Calculated properties

When YMnPd6 (P4/mmm) is calculated with r²SCAN, the N_4d(E_F) of Y in states/(eV·Y atom) is 0.50, the N_3d(E_F) of Mn in states/(eV·Mn atom) is 0.24 and the N_4d(E_F) of Pd in states/(eV·Pd atom) is 0.68.